Simulation summary

Calculations on a lone Ni atom adsorbed on Au(111) with both in-plane lattice constants expanded by 3% with transition-state theory on r2SCAN+rVV10 (remark: not checked against measurements; functionals disagree on its spin) yield a per-path rate constant for hopping in the lowest-barrier direction at 25 °C of 4.8e+10 s⁻¹ and a per-path rate constant for hopping in the lowest-barrier direction at 100 °C of 1.2e+11 s⁻¹.
Calculations on a single W adatom on the Mo(110) surface alloy with 25 at.% Cu in the outermost layer with transition-state theory on RPBE with r2SCAN+rVV10's prefactor (remark: not checked against measurements; the added element's arrangement is assumed) yield a per-path rate constant for hopping in the lowest-barrier direction at 25 °C of 3.7e-08 s⁻¹, a per-path rate constant for hopping in the lowest-barrier direction at 100 °C of 0.00035 s⁻¹, a per-path rate constant for hopping in the lowest-barrier direction at 250 °C of 12 s⁻¹ and a per-path rate constant for hopping in the lowest-barrier direction at 400 °C of 3800 s⁻¹.
With transition-state theory on rev-vdW-DF2 with r2SCAN+rVV10's prefactor, we obtain for a single Ga adatom on monolayer MoSe$_2$ (remark: the same calculation in r2SCAN+rVV10 missed its lab check on barriers) a per-path rate constant for hopping in the lowest-barrier direction at 25 °C of 2.3e+10 s⁻¹ and a per-path rate constant for hopping in the lowest-barrier direction at 100 °C of 6.5e+10 s⁻¹.
With transition-state theory on PBEsol with r2SCAN+rVV10's prefactor, we obtain for a single Co adatom on one pseudomorphic layer of Pd grown on Cu(111) (remark: not checked against measurements; the adatom is metastable, as it's lower once it enters or rearranges the surface; the adatom is partly embedded, or the surface buckles under it; the added element's arrangement is assumed) a per-path rate constant for hopping in the lowest-barrier direction at 25 °C of 9.7e+07 s⁻¹, a per-path rate constant for hopping in the lowest-barrier direction at 100 °C of 7.3e+08 s⁻¹, a per-path rate constant for hopping in the lowest-barrier direction at 250 °C of 7.3e+09 s⁻¹ and a per-path rate constant for hopping in the lowest-barrier direction at 400 °C of 2.6e+10 s⁻¹.
With transition-state theory on r2SCAN+rVV10 with PBEsol's prefactor, we obtain for Rh_1 on Zr(0001) (remark: this method missed its lab check on barriers; the adatom is metastable, as it's lower once it enters or rearranges the surface; the slab's magnetism may be an artefact) a per-path rate constant for hopping in the lowest-barrier direction at 25 °C of 590000 s⁻¹, a per-path rate constant for hopping in the lowest-barrier direction at 100 °C of 1.3e+07 s⁻¹, a per-path rate constant for hopping in the lowest-barrier direction at 250 °C of 4.5e+08 s⁻¹ and a per-path rate constant for hopping in the lowest-barrier direction at 400 °C of 3.2e+09 s⁻¹.
Calculations on Co/graphene (single adatom) at 3% biaxial tension with transition-state theory on r2SCAN+rVV10 (remark: this method missed its lab check on barriers; assumes that the spin changes freely along the path; only a scale, as the barrier is under 3 kT) yield a per-path rate constant for hopping in the lowest-barrier direction at 400 °C of 9.8e+11 s⁻¹.
With transition-state theory on PBEsol with r2SCAN+rVV10's prefactor, we obtain for Ge_1 on W(110) (remark: the same calculation in r2SCAN+rVV10 missed its lab check on barriers) a per-path rate constant for hopping in the lowest-barrier direction at 25 °C of 23 s⁻¹, a per-path rate constant for hopping in the lowest-barrier direction at 100 °C of 4000 s⁻¹, a per-path rate constant for hopping in the lowest-barrier direction at 250 °C of 1.4e+06 s⁻¹ and a per-path rate constant for hopping in the lowest-barrier direction at 400 °C of 3.7e+07 s⁻¹.
With transition-state theory on RPBE with PBEsol's prefactor, we obtain for Ga_1 on Pd(111) (remark: the same calculation in r2SCAN+rVV10 missed its lab check on barriers; the slab's magnetism may be an artefact; only a scale, as the barrier is under 3 kT) a per-path rate constant for hopping in the lowest-barrier direction at 400 °C of 2e+11 s⁻¹.
With transition-state theory on r2SCAN+rVV10, we obtain for a single antimony adatom on the (111) surface of TiN with a full monolayer of oxygen where the next nitrogen layer would be (remark: this method missed its lab check on barriers; an idealized termination) a per-path rate constant for hopping in the lowest-barrier direction at 25 °C of 1.2e+07 s⁻¹, a per-path rate constant for hopping in the lowest-barrier direction at 100 °C of 1.4e+08 s⁻¹, a per-path rate constant for hopping in the lowest-barrier direction at 250 °C of 2.1e+09 s⁻¹ and a per-path rate constant for hopping in the lowest-barrier direction at 400 °C of 9.9e+09 s⁻¹.
Calculations on a single Sn adatom on bare β-Mo2N(001) with transition-state theory on rev-vdW-DF2 (remark: the same calculation in r2SCAN+rVV10 missed its lab check on barriers) yield a per-path rate constant for hopping in the lowest-barrier direction at 25 °C of 5.1e-05 s⁻¹, a per-path rate constant for hopping in the lowest-barrier direction at 100 °C of 0.12 s⁻¹, a per-path rate constant for hopping in the lowest-barrier direction at 250 °C of 850 s⁻¹ and a per-path rate constant for hopping in the lowest-barrier direction at 400 °C of 120000 s⁻¹.
With transition-state theory on r2SCAN+rVV10, we obtain for Y_1 on Pt(111) (remark: this method missed its lab check on barriers; the program warned about an electronic state) a per-path rate constant for hopping in the lowest-barrier direction at 25 °C of 7.1e+09 s⁻¹, a per-path rate constant for hopping in the lowest-barrier direction at 100 °C of 2.2e+10 s⁻¹ and a per-path rate constant for hopping in the lowest-barrier direction at 250 °C of 8e+10 s⁻¹.
Calculations on an isolated In adatom on the bare AlN(10$\bar{1}$0) surface with transition-state theory on PBEsol with r2SCAN+rVV10's prefactor (remark: the same calculation in r2SCAN+rVV10 missed its lab check on barriers; only a scale, as the barrier is under 3 kT) yield a per-path rate constant for hopping in the lowest-barrier direction at 100 °C of 1.3e+11 s⁻¹, a per-path rate constant for hopping in the lowest-barrier direction at 250 °C of 2.7e+11 s⁻¹ and a per-path rate constant for hopping in the lowest-barrier direction at 400 °C of 4e+11 s⁻¹.